Calculated properties

Formula; Symmetry; System; Theory; Remark; Result
hexagonal BaGeAs(11-20) surface; P-6m2, no. 187; 13.7 Å film; r2SCAN+SOC; -; density of states within about 0.2 eV of the Fermi level 0.226 states/eV per atom
LaCu2P2; I4/mmm; (100) surface, 5.8 Å film; r2SCAN; -; density of states within about 0.2 eV of the Fermi level 0.498 states/eV per atom
cubic intermetallic HfRuFeGa(110) surface; F-43m, no. 216; 8.6 Å film; r2SCAN; -; "density of states within about 0.2 eV of the Fermi level 0.592 states/eV per atom; spin polarisation near the Fermi level -42.12 %; largest spin moment on one atom 2.805 μB"
W2Cr; -; (101) film, about 12 Å thick ({310} on the underlying cubic axes), with Si for the outermost W; HISS; -; density of states within about 0.2 eV of the Fermi level 0.322 states/eV per atom
L12 MnPd3(111) surface; -; 11.1 Å film; HSE06; doubtful; density of states within about 0.2 eV of the Fermi level 0.408 states/eV per atom
Mg3VRh4; P4/mmm; -; PBEsol+SOC; -; "density of states within about 0.2 eV of the Fermi level 0.679 states/eV per atom; largest spin moment on one atom 0.276 μB; largest orbital moment on one atom, in size 0.005 μB"
tetragonal gadolinium copper silicide (GdCu2Si2); I4/mmm, no. 139; (100) facet, 4.0 Å film; r2SCAN; doubtful; density of states within about 0.2 eV of the Fermi level 0.378 states/eV per atom
NbPd2; I4/mmm; (100) surface, 6.7 Å film; HSE06; -; density of states within about 0.2 eV of the Fermi level 0.678 states/eV per atom